DFT results

[DFT (r2SCAN)] Mg2Pd5Pt4 [P-1]: density of states at the Fermi level with spin-orbit coupling = 0.93 per eV per atom